Simulation summary

Task: estimate the LAK on r²SCAN geometries result for an In atom (bonded to 5 O; 3.08 Å from the defect) at interstitial H (charge +1; as a hydroxyl; nearest metals Ga at 2.2 Å, Zn at 2.3 Å, Zn at 2.4 Å, In at 3.1 Å and Ga at 3.1 Å) in amorphous InGaZnO4 of low density (4.75 g/cm³) (remark: such values missed their lab check, which had only other elements; a learned potential made the glass; includes a lasting rearrangement of the glass).
Answer: ¹¹⁵In quadrupolar coupling constant C_Q -204 MHz